Simulation summary

Crystal	Space group	Functional	G [GPa]	Young's modulus of elasticity [GPa]
(BF3)(SOClF)(CF4)2	#1	r2SCAN+D4	3	7